DFT results

| Formula | Symmetry | Case | Functional | Remark | Result |
|---|---|---|---|---|---|
| TiAu4 | I4/m | - | r²SCAN | - | bulk modulus B 163 GPa |
| beta-V₂O₅ | - | germanium on the oxygen site (Ge(O)) (site 5 of 5), 1 in 20 | r²SCAN | doubtful: it includes the strain energy of another functional's geometry | substitutional energy 3.36 eV |
| monoclinic Rh₂Au₂Sr₃Ge₄ | C2/m | silver on the rhodium site (Ag(Rh)), 1 in 6 | PET-OMat-S (machine-learned potential) | - | substitutional energy 1.51 eV |
| monoclinic CuAg₉ | P2/m | - | HISS | - | computed energy gap 0.00 eV |
| hexagonal Sn₃AgHf₅ | P6₃/mcm | zirconium on the hafnium site (Zr(Hf)) (7-fold site), 1 in 20 | r²SCAN | - | cell parameter a 8.637 Å; unit-cell parameter c 5.863 Å; average of the 7 shortest interatomic distances from the doping site 2.956 Å; change in cell volume per atom 0.185 % |
| cubic Cr₂Ta | Fd3̄m | - | optB86b-vdW | - | electronic DOS in a window of about ±0.4 eV centered on the Fermi energy 1.076 states/eV per atom |
| YNb2Al4 | I4/mmm | W substituting for Nb, 1 in 8 | HSE | - | electronic DOS in a window of about ±0.4 eV centered on the Fermi energy 0.329 states/eV per atom |
| trigonal Ti₂SiMoC₄ | P3m1 | boron on the carbon site (B(C)) (next to 1 Si and 3 Ti), 1 in 16 | LAK | - | electronic DOS in a window of about ±0.4 eV centered on the Fermi energy 0.347 states/eV per atom |
| orthorhombic Ni₅Pd₄Co₇ | Pmm2 | - | HSE | doubtful: the cell isn't fully relaxed | electronic DOS in a window of about ±0.4 eV centered on the Fermi energy 0.329 states/eV per atom; spin polarisation in the vicinity of the Fermi level -31.95 %; largest local magnetic moment (spin contribution) 2.445 μB |
| tetragonal HgZnBeCdTe₄ | I4̄ | - | GGA-PBEsol | - | ρ 6.391 g/cm³; average nearest-neighbor distance ⟨d_NN⟩ 2.559 Å; cell parameter a 6.197 Å; unit-cell parameter c 12.15 Å; average distance from Zn to its 4 nearest neighbors 2.629 Å; average distance from Be to its 4 nearest neighbors 2.445 Å |
| monoclinic WHf₃C₄ | C2/m | - | r²SCAN | - | ΔH_f -0.85 eV per atom |
| monoclinic ScLiI₄ | C2/m | sheet, 1 layer | r2SCAN+D3(BJ) | doubtful | electron effective mass m* 0.85 m_0 |
| (1 0 1)-oriented tetragonal Ag₄PdCa₅ surface | P4/mmm | 7.1 Å film | HISS | - | electronic DOS in a window of about ±0.2 eV centered on the Fermi energy 0.371 states/eV per atom |
| Mg3Pt7 | C2/m | (100) surface, 20.8 Å film | HISS | - | electronic DOS in a window of about ±0.2 eV centered on the Fermi energy 0.458 states/eV per atom |
| CaY2Au3 | P4/mmm | (101) surface, 10.1 Å film | r²SCAN | - | WF 3.39 eV |
| tetragonal In₃Ir | P4₂/mnm | germanium on the indium site (Ge(In)) (8-fold site), 1 in 24 | r²SCAN | - | substitutional energy 0.93 eV |
| Ge10Si5C | Pm | In substituting for Ge (site 3 of 10), 1 in 20 | HSEsol | - | electronic DOS in a window of about ±0.4 eV centered on the Fermi energy 0.083 states/eV per atom |
| tetragonal In₃Zr | I4/mmm | neutral interstitial hydrogen atom (Hᵢ), 36-atom cell | HISS | - | electronic DOS in a window of about ±0.4 eV centered on the Fermi energy 0.257 states/eV per atom |
| monoclinic GaSc₄YN₆ | P2/m | neutral nitrogen vacancy defect (Vac(N)) (site 1 of 4), 24-atom cell, from the pure elements | PET-OMAD-S+D3(BJ) (machine-learned potential) | - | formation enthalpy 3.03 eV |
| tetragonal Al₂MnTi | P4/mmm | copper on the manganese site (Cu(Mn)), 1 in 8 | r²SCAN | - | electronic DOS in a window of about ±0.4 eV centered on the Fermi energy 0.628 states/eV per atom; spin polarisation in the vicinity of the Fermi level -22.49 %; net spin magnetic moment per cell 21.38 μB; largest local magnetic moment (spin contribution) 3.256 μB |
| (0 1 0)-oriented monoclinic Bi₃SbSe₆ surface | P2₁/m | 4.1 Å film | r²SCAN | - | computed direct gap E_g,dir 1.742 eV |
| tetragonal AgTbTe₂ | P4̄2₁m | - | MACE-MPA-0 (machine-learned potential) | not the ground state | cell volume per atom 30.0 Å³/atom |
| V5MnFe4 | P4/mmm | (110) surface, 8.0 Å film | MACE-MPA-0 (machine-learned potential) | - | surface energy γ 2.46 J/m^2 |
| hexagonal MnScGe | P6̄2m | - | SevenNet-l3i5 (machine-learned potential) | - | cell volume per atom 16.4 Å³/atom |
| tetragonal CoTa₂ | I4/mcm | germanium on the tantalum site (Ge(Ta)), 1 in 16 | r²SCAN | - | cell parameter a 6.066 Å; unit-cell parameter c 4.954 Å; average of the 15 shortest interatomic distances from the doping site 2.966 Å; change in cell volume per atom -0.679 % |
| (0 1 0)-oriented anticotunnite Mg₂Si surface | - | 4.2 Å film | vdW-DF2 | - | electronic DOS in a window of about ±0.2 eV centered on the Fermi energy 0.091 states/eV per atom |
| orthorhombic Re₂K₄OCl₁₀ | Fmmm | aluminum on the rhenium site (Al(Re)), 1 in 4 | GGA-PBEsol | not the ground state | net spin magnetic moment per cell 2 μB |
| tetragonal Sc₄AsP₂Se | P4/mmm | - | DFT-LDA | - | electronic DOS in a window of about ±0.4 eV centered on the Fermi energy 0.239 states/eV per atom; formation energy referenced to the Pm3̄m phases of Sc₄As₃Se and Sc₄P₃Se 5.868 meV atom⁻¹ |
| titanite-type AlCaSiO₄F | - | nickel on the aluminum site (Ni(Al)), 1 in 6 | optB88-vdW+U | - | net spin magnetic moment per cell 3 μB; largest local magnetic moment (spin contribution) 2.127 μB |
| (1 1 1)-oriented cubic IrMn₃ surface | Pm3̄m | 8.2 Å film | PBEsol+SOC | doubtful | surface energy γ 2.65 J/m^2 |
| (112̄0)-oriented rhombohedral CsClF₆ surface | R3̄m | 5.7 Å film | r²SCAN | - | computed direct gap E_g,dir 3.642 eV |
| monoclinic HgCd₂Se₂Te | Cm | - | Stillinger-Weber (force field) | - | Voigt–Reuss–Hill shear modulus 22.87 GPa; aggregate Young's modulus Y (VRH) 59.34 GPa; Poisson's ratio from the Hill-averaged bulk and shear moduli 0.297; polycrystalline longitudinal sound velocity 3.464 km s⁻¹; v_t (polycrystal) 1.860 km s⁻¹; elastic Debye temperature θ_D 199.5 K |